Simulation summary

At the r2SCAN level, Si dangling-bond defect backed by Ge, O and Si, one each, near the interface of HfO2/SiO2 on Si0.5Ge0.5(001) strained to Si (0.7 Å into the Si0.5Ge0.5 from interface 1, the upper (001) face of Si0.5Ge0.5 against SiO2, total charge 0, reaction: Si• + H2O → Si-OH + H) (remark: one path at one site in one model; the released atom ends up bonded, not free; r2SCAN's zero-point terms may not suit the hybrids; not checked against measurements) shows an apparent activation energy relative to the separated neutral dangling bond and gas-phase H2O of 0.29 eV.